Calculated properties

DFT-PBEsol run on O_i at the asymmetric Σ17 61.9° (1 -5 5)/(-7 -1 1) GB in fluorite CoSi₂, ML-potential energy ranking 1 of 77 (1 = lowest energy), solute loading 0.99 atoms per nm² (remark: not checked against measurements; may depend on the cell's size) finished: solute segregation energy with respect to its preferred site in bulk CoSi₂ (negative = favourable) = -1.51 eV